First-principles data

r²SCAN gives Cu₃Te₂ in P2₁/m, #11 a NN Cu–Cu separation of 2.56 Å and a shortest Cu–Te distance of 2.60 Å.
r²SCAN gives Pd₂MgTb₂ in P4/mbm, #127 a mean Bader charge on terbium atoms of 1.45 e, a mean Bader charge on magnesium atoms of 1.03 e and a mean Bader charge on palladium atoms of -1.97 e.